Computed values

formula & symmetry & case & theory & electron effective mass [electron masses] \\
\hline
ordered Rb0.5Li0.5Ta0.5Nb0.5O3 & R3m & - & GGA-PBE & 0.73 \\
Ge2HfN4 & Pm & (010) biaxial strain, ε = +1.5% & GGA-PBE & 0.28 \\